compound, system, theory, remark, "log10 of net reaction events per site per second at 150 °C, disregarding competing reactions", "log10 of net reaction events per site per second at 250 °C, disregarding competing reactions", "log10 of net reaction events per site per second at 350 °C, disregarding competing reactions", "log10 of net reaction events per site per second at 450 °C, disregarding competing reactions"
"methyl-terminated amorphous SiO2 with residual OH (2.8 Si-CH3 and 1.4 OH per nm²), a model of SiOCH", "reaction C2F3O2* + H2 → CF3COOH + H* at a full inhibitor layer of CF3COOH (bound by CF3COOH + OH* → C2O2F3* + H2O; 0.7 per nm²), surface cell area 1.45 nm², p = 10 Pa", transition-state theory on HSE06-D3(BJ)//r2SCAN+rVV10, r2SCAN+rVV10 missed its lab check on layers' densities and losses; one patch of a glass that a learned potential made; the slab may have a lower form, -19.4, -15.3, -12.6, -10.5